DFT results

## Fe3CoSi8 in C2/m, partner: SrTiO3(001), face: (0 1 0)
a learned potential, on a structure that it relaxed and DFT didn't results
MLIP work of adhesion to SrTiO3(001) (MLIP-relaxed structure, no DFT relaxation): 2.02 J/m^2
wetting ratio with SrTiO3(001) from a machine-learned potential (structure relaxed with that potential, not with DFT): 0.46